First-principles data

Compound & Symmetry & System & Method & Result & experiment \\
\hline
Mg2Ag3 & I4/mmm & - & r2SCAN+rVV10 & elongation of the equilibrium shape 1.06; flatness of the equilibrium shape 1; share of the equilibrium shape on its main form of face 36 %; mean surface energy of the equilibrium shape 1.172 J/m²; formation energy of a 5 nm particle 0.008 eV per atom; sphericity of the equilibrium shape 0.95 & - \\
U3Co2Ni4 & P-1 & - & r²SCAN & formation energy -0.17 eV/atom & - \\
calcium stannate & R-3 & - & r²SCAN & density 5.14 g/cm³; energy above competing phases 12 meV/atom; cohesive energy 5.23 eV/atom & CaSnO3 (perovskite type, Pnma): density 5.572 g/cm³ (X-ray cell volume) \\
Li2RhGa & F-43m & (110) surface & r²SCAN & work function 3.64 eV & - \\
CaAgBi & P6_3mc & - & r2SCAN+rVV10 & bulk modulus 53 GPa & - \\
V6RuGa & Pm-3 & - & r²SCAN & bulk modulus 212 GPa & - \\
Zr2MoO6 & P-1 & - & r2SCAN+U & volume 11.4 Å³/atom & - \\
ScTe3 & Cmcm & - & r2SCAN+D4 & volume 28.1 Å³/atom & - \\